Calculated properties

rev-vdW-DF2 with HSE06 band edges predicts that Ce on Al's site in wurtzite AlN in P63mc (with the pure elements as reservoirs) (remark: not converged with the cell's size; not checked against measurements) has a formation energy with Fermi level in mid gap of 3.15 eV and a most stable charge with Fermi level in mid gap of 1 e.
DD-PBE0 on HSE06 geometries predicts that F on a lattice site (FC) in diamond (carbon) (charge -2, spin 1/2, about Cs symmetry, nucleus: F with 1 C at 1.31 Å, part of the defect, 1.97 Å from the atom with the most spin) has an isotropic ¹⁹F hyperfine coupling a of 66.1 MHz, an axial ¹⁹F hyperfine coupling b (A∥ = a + 2b) of 113 MHz and a net spin on the atom (in its Voronoi cell) of 0.068 electrons.
r2SCAN with a full core hole gives an O atom (neighbours Ga at 1.91 Å (which has 4 O), Zn at 1.97 Å (4 O), Zn at 2.05 Å (5 O), In at 2.63 Å (6 O); 1.75 Å from the defect) at an O vacancy (charge +2; the missing O was bonded to 1 In, 1 Ga and 1 Zn; nearest metals Ga at 1.7 Å, Zn at 2.4 Å, In at 2.9 Å, Zn at 3.1 Å and In at 3.6 Å) in amorphous InGaZnO4 cooled from the melt at 270 K/ps (remark: such values missed their lab check; a learned potential made the glass; the structure isn't a minimum in HSE06) a shift of the onset of the O K-edge absorption (relative to the same atom without the defect) of -0.61 eV and a shift of the centroid of the O K-edge absorption (relative to the same atom without the defect) of -0.48 eV.
transition-state theory on rev-vdW-DF2//r2SCAN+rVV10 predicts that tetrakis(dimethylamido)hafnium adsorbed on a full inhibitor layer of aniline (bound by aniline + OH* → C6H6N* + H2O; 2.3 per nm²), less one molecule per cell, on hydroxylated monoclinic ZrO2(-111) with 4.5 bridging OH nm⁻² (A = 1.33 nm², P = 10 Pa) (remark: not checked against measurements; with estimated vibrations) has a log10 of the equilibrium fractional coverage by the intact molecule, ignoring reactions (250 °C) of -7.4.
r2SCAN-D4//PBE0-D3(BJ) gives the gas-phase reaction BiCl2(OH) → BiCl2 + OH (remark: not checked against measurements) a bond dissociation enthalpy at 298 K of 300.9 kJ/mol.
HSE06 predicts that Au on Si's site next to interstitial H in diamond cubic Si in Fd-3m (charge +1, spin 1/2, about C1 symmetry, nucleus: Si with 4 Si at 2.35 to 2.36 Å, 3.8 Å from the atom with the most spin) (remark: the isotropic part lacks core polarization) has an isotropic ²⁹Si hyperfine coupling a of -17.3 MHz and an axial ²⁹Si hyperfine coupling b (A∥ = a + 2b) of -4.68 MHz.
HSE06 predicts that a regular C-C bond with added F near the interface of SiO2 on the polar faces of 4H-SiC (model 4) (1.1 Å into the 4H-SiC from interface 1, the Si face, (0001), of 4H-SiC against SiO2) (remark: one site in one model; a metastable level; the passivant doesn't stay bonded at the defect; the defect moves or rebonds away from this site; this method missed its lab check) has a transition level above valence band of 4H-SiC (+1/0) of 1.48 eV and a transition level above valence band of 4H-SiC (0/-1) of 0.88 eV.
r2SCAN-D4//ωB97X-D3(BJ) gives the gas-phase dissociation TiCpH2 → TiCpH + H (remark: not checked against measurements) a bond dissociation energy at 0 K of 2.45 eV.
PBEsol with a finer k-mesh on r2SCAN+rVV10 geometries gives a metal–ferroelectric–metal stack (P4mm BaTiO3 (001) film, TiC (001) electrodes, short-circuited) (17 cation planes thick, ending in BaO, rock-salt TiC strained to fit the film, abrupt single-domain model) (remark: the same calculation in HSE06 missed its lab check; the electrode is strained by up to 8.2%; carriers spilled into the film in r2SCAN+rVV10, so barriers and fields reflect a pinned band edge, not the interface) an electron barrier (interface that the polarization points away from) of -0.12 eV, an electron barrier (interface that the polarization points toward) of 0.07 eV, a hole barrier (interface that the polarization points away from) of 1.95 eV and a hole barrier (interface that the polarization points toward) of 1.77 eV.
PBEsol on r2SCAN+rVV10 geometries predicts that a vacuum-separated HfO2 (011) slab containing 8 cation planes and constructed from the non-centrosymmetric orthorhombic structure (space group Pca2_1) (polarization axis c, -1.5% applied biaxial strain, 1 OH⁻ bound to the positively poled surface and as many H⁺ to the negatively poled one per 36 Å² cell) (remark: not checked against measurements; rough, as the bare film leaves this phase) has an energy change from the bare film (per pair of charges put on the faces, taking up H2O, negative if favorable) of -0.832 eV.
HSE06 + Boltzmann transport with a constant mean free path gives ThSi2-type YSi2 in I41/amd (r2SCAN structure) (remark: not checked against measurements) a transverse orbital magnetoresistance Δρ/ρ (averaged over three axes, with field times mean free path at 100 T nm) of 2.2 %, a transverse orbital magnetoresistance Δρ/ρ (averaged over three axes, with field times mean free path at 1000 T nm) of 65 %, a longitudinal orbital magnetoresistance Δρ/ρ (averaged over three axes, with field times mean free path at 100 T nm) of 1.5 % and a longitudinal orbital magnetoresistance Δρ/ρ (averaged over three axes, with field times mean free path at 1000 T nm) of 28 %.
PBEsol (partly with r2SCAN force constants) + T-matrix and Boltzmann transport predicts that interstitial F in diamond-cubic Ge in Fd-3m (charge -1, no free-carrier scattering, 1e20 defects/cm³, 300 K, relaxation-time approximation) (remark: the same calculation in r2SCAN missed its lab check on dopants that give free carriers; the host's gap nearly or wholly closes in this functional) has a phonon frequency (below which 50% of the heat is carried) of 1.1 THz and a phonon mean free path (below which 50% of the heat is carried) of 690 nm.
r2SCAN+rVV10 gives diethyl disulfide adsorbed on bare Ru(0001) surface (cell footprint 1.01 nm²) a change in the cell's dipole moment on adsorption (positive if its positive end points outward) of 0.16 e Å, a change in work function on adsorption of -0.30 eV, a zero-point correction to the adsorption energy of -0.08 eV and a harmonic entropy of adsorption (250 °C, 1 bar) of -165 J/(mol K).
transition-state theory on r2SCAN+rVV10 predicts that bis(cyclopentadienyl)ruthenium adsorbed on a full inhibitor layer of butylphosphonic acid (bound by BuPO3H2 + OH* → PC4H10O3* + H2O; 3.4 per nm²) on a-SiO2 (4.1 OH/nm²) (A = 1.45 nm², P = 10 Pa) (remark: not checked against measurements; one patch of a glass that a learned potential made; the slab has a lower form; with estimated vibrations) has a log10 of the equilibrium fractional coverage by the intact molecule, ignoring reactions (250 °C) of -5.4.
ωB97M-V without VV10//ωB97X-D3(BJ) gives gaseous CF2=CH (name: 2,2-difluorovinyl radical) a dipole moment of 1.34 D.
r2SCAN predicts that Si at the Σ9 (114)[1-10] symmetric tilt grain boundary in bcc Mo (solute in place of Mo, solute density per area 4.75 nm⁻²) has a shortest Si-Mo distance of 2.52 Å, a Bader charge of the Si solute of -0.67 e and an expansion normal to the boundary, relative to the clean one of -0.25 Å.
r2SCAN-D4/SMD//B3LYP-D4 gives Si-Si bond scission by HF(aq) in SiH2(OH)-Si(GeH3)3 (a molecular model of SiGe) (3 added explicit waters, c(etchant) = 1 mol/L, along the associative path) (remark: this method missed its lab check) a Gibbs energy barrier at 25 °C (largest rise from the reactants or any minimum reached first) of 65.2 kJ/mol and a log10 of the Eyring rate per bond in s⁻¹ (25 °C, 1 mol/L of etchant) of 1.4.
transition-state theory on HSE06-D3(BJ)//r2SCAN+rVV10 gives the etch step HF(g) → F (on 1 Ti) + H (on 1 O) (HF splitting its H-F bond, starting over Ti and O) on bare TiO2 anatase (101) (simulation cell with a 1.16 nm² cross-section parallel to the surface) (remark: not checked against measurements) a log10 of the rate of crossing the barrier in s⁻¹ (from the gas at 1 Torr, per free site, 600 °C) of 4.6, a log10 of the rate constant of crossing the barrier in s⁻¹ (from the adsorbed state, 25 °C) of 10.1, a log10 of the rate constant of crossing the barrier in s⁻¹ (from the adsorbed state, 250 °C) of 11.0 and a log10 of the rate constant of crossing the barrier in s⁻¹ (from the adsorbed state, 600 °C) of 11.5.
LAK on r2SCAN geometries predicts that an O atom (bonded to 3 In and 1 Zn; 4.00 Å from the defect) at interstitial H (charge -1; as a hydroxyl; nearest metals Zn at 2.5 Å, Zn at 2.5 Å, Zn at 2.6 Å, Zn at 2.6 Å and In at 2.7 Å) in In-Zn-O in the amorphous phase (In:Zn at. ratio 1:2) (remark: such values missed their lab check; a learned potential made the glass; it may ionize in a larger cell; metals trap two of the electrons, and in HSE06 such forms are almost never as stable as charge +1; the sign means little, as η is near 1) has a quadrupole coupling C_Q of ¹⁷O of -2.18 MHz.
r2SCAN + a Boltzmann size-effect model predicts that Mg2Cu in Fddd ((101) top surface, current in that plane and perpendicular to [010], single crystal with fully diffuse surfaces, with a the shortest axis and c the longest) (remark: not checked against measurements; its bulk resistivity comes from a calculation that missed its lab check) has a thin-film resistivity at 295 K (5 nm thick) of 22.5 μΩ cm, a thin-film resistivity at 295 K (10 nm thick) of 15.5 μΩ cm and a thin-film resistivity at 295 K (20 nm thick) of 11.5 μΩ cm.
rev-vdW-DF2 gives In substituting for one W atom at a depth of 4.6 Å in W(100) (remark: this method missed its lab check on pure metals) a substitution energy (In taken from gaseous InH3 minus 3/2 H2, W returned to solid W) of 0.16 eV.
rev-vdW-DF2 with HSE06 band edges gives Cr at the Ge position (CrGe) in α-germanium(II) telluride in #160 (Δμi = 0 for all elements, relative to the elemental phases) (remark: not checked against measurements) a formation energy with Fermi level in mid gap of 0.68 eV and a most stable charge with Fermi level in mid gap of 0.00 e.
harmonic transition-state theory on RPBE//rev-vdW-DF2 predicts that the reaction Al(EtCp)Cl* → Al(EtCp)* + Cl* on Al-terminated RuAl(100) (remark: a lower minimum than the products' lies just after the saddle) has a log10 of the backward rate constant in s⁻¹ (300 °C, per site at unit coverages) of 11.4.
rev-vdW-DF2 predicts that OH on an outer site of N in free-standing monolayer MoSi2N4 (remark: such values missed their lab check) has a transition level above valence band (+1/0) of -0.18 eV, a transition level below conduction band (+1/0) of 1.94 eV and a transition level relative to the vacuum level (+1/0) of -5.76 eV.
HSE06 ΔSCF on r2SCAN+rVV10 geometries predicts that a C atom (in C2H4O; bonded to 3 H and C) of reacted MeCHO (bonded to the surface, from which H2O came loose) on a-Al2O3 (7.2 OH/nm²) (surface coverage 0.90 nm⁻²) (remark: one small patch, and a learned potential made the glass; the surface is metastable, as it has a lower form; other products may be lower) has a core-level C 1s binding energy (from the vacuum level of the adsorbate-free surface, calibrated to one measured line) of 289.85 eV.
r2SCAN with semicore states predicts that a Ga atom (bonded to 4 O at 1.82 to 1.86 Å) in amorphous Ga-Zn oxide (Ga:Zn = 1:2) (defect-free, quenched sample 2) (remark: such values missed their lab check; a learned potential made the glass) has a quadrupole coupling C_Q of ⁷¹Ga of 8.2 MHz.
LAK on r2SCAN geometries gives an H atom (neighbours Zn at 1.67 Å (which has 3 O), Ga at 2.01 Å (4 O), In at 2.12 Å (4 O); nearest O at 2.46 and 2.57 Å) at an O vacancy holding one H (charge +1; as H on metal; the missing O was bonded to 1 In, 1 Ga and 2 Zn; nearest metals Ga at 1.8 Å, Zn at 1.9 Å, In at 2.4 Å, Zn at 2.6 Å and Ga at 3.6 Å) in amorphous In-Ga-Zn-O (In:Ga:Zn = 1:3:2) (remark: such values missed their lab check, which had only other elements; a learned potential made the glass; the sign means little, as η is near 1) a quadrupole coupling C_Q of ²H of -0.043 MHz and a field-gradient asymmetry η of 0.85.
ωB97M-V//ωB97X-D3(BJ) gives gaseous WMe4⁺ (cation of: tetramethyltungsten) a ground-state spin multiplicity of 2.
PW6B95-D3(BJ)//ωB97X-D3(BJ) gives the reactant complex of the gas-phase reaction Si(CH3)3(NHSi(CH3)3) + HOSiH2OSiH2OH → Si(CH3)3(OSiH2OSiH2OH) + Si(CH3)3(NH2) (singlet; path: proton relay through the neighboring OH; second reactant: a molecular model of a pair of neighbouring silanols; surface modeled: silica) (remark: not checked against measurements) an enthalpy at 298 K relative to the separated reactants of -45.0 kJ/mol.
r2SCAN predicts that a dangling bond on an N atom bonded to two Si, near Si3N4/polar-GaN interfaces (3.3 Å into the amorphous Si3N4 from interface 1, the Ga face, (0001), of GaN against Si3N4, total charge +1, reaction: N-H + H on an anion → bare N + H2) (remark: one path at one site in one model; only H's modes are counted; not checked against measurements) has a zero-point correction to the forward barrier (with hydrogen) of -0.330 eV, a zero-point correction to the forward barrier (with deuterium) of -0.234 eV, a zero-point correction to the reverse barrier (with hydrogen) of -0.077 eV, a zero-point correction to the reverse barrier (with deuterium) of -0.055 eV, a zero-point correction to the reaction energy (with hydrogen) of -0.253 eV and a zero-point correction to the reaction energy (with deuterium) of -0.179 eV.
optB88-vdW//rev-vdW-DF2 gives the reaction CHNH* → CH* + NH* on Al/Rh-terminated RhAl(110) (remark: the same calculation in rev-vdW-DF2 missed its lab check) an activation barrier from the adsorbed reactant of 1.34 eV.
DD-r2SCAN gives interstitial N (N_i) in beta-trisilicon tetranitride (net magnetization 1 μB (q = -2), 0 μB (q = -3), metastable geometry for q = -2) (remark: one charge is never the lowest (negative U); an unsure charge correction; such barriers missed their lab check, and real ones can be far lower) a Marcus capture barrier (hole capture at charge -3) of 0.71 eV.